Task: estimate the r2SCAN result for Mg2Ag9Al4 (space group P-3m1).
Answer: orbital-resolved DOS at EF for Ag 4d (eV⁻¹ per Ag atom) 0.041 and orbital-resolved DOS at EF for Al 3p (eV⁻¹ per Al atom) 0.42

Q: What does r²SCAN+U+rVV10 give for Rb2LiVI6 (space group C2/m)?
A: The magnitude of CQ(Li) is 0.035 MHz, the highest NQR transition frequency for Li is 0.017 MHz, the principal component of the electric field gradient at the vanadium site is 6.71 ×10²¹ V/m², the η of the EFG at V is 0.24, the magnitude of CQ(V) is 8.43 MHz and the highest NQR transition frequency for V is 1.80 MHz.

Q: What does r²SCAN+rVV10 give for TaOI2Br (space group C2/m)?
A: The mean Bader basin volume V_Bader of Ta is 12.1 Å^3, the mean Bader basin volume V_Bader of O is 14.6 Å^3, the mean Bader basin volume V_Bader of I is 42.1 Å^3 and the mean Bader basin volume V_Bader of Br is 35.2 Å^3.

Task: estimate the r2SCAN result for Sr4Zn2GaSi5 (space group P-6m2).
Answer: elastic constant C11 117 GPa, elastic constant C12 46.2 GPa, elastic constant C13 19.0 GPa, elastic constant C33 100 GPa and elastic constant C44 37.1 GPa

Q: What does r2SCAN give for Ti3PdO (space group Pm-3m)?
A: The ⟨q_Bader⟩(Ti) is 1.28 e, the ⟨q_Bader⟩(Pd) is -2.25 e and the ⟨q_Bader⟩(O) is -1.57 e.

Q: What does r2SCAN give for Ba2CuGa3Al4 (space group P-4m2)?
A: The electron occupation of the 4p subshell per gallium atom is 2.6, the DOS-weighted average of E − EF over occupied Ga 4p states is -2.73 eV, the electron occupation of the 3p subshell per aluminum atom is 2.3 and the DOS-weighted average of E − EF over occupied Al 3p states is -3.00 eV.

Task: estimate the r2SCAN result for SrAg5F8 (space group I-4m2).
Answer: net magnetization 0.00 μB per atom

Task: estimate the r2SCAN result for Mg2RhAu3 (space group Pm).
Answer: maximum ρλ over the transport axes 13.1 ×10⁻¹⁶ Ω m²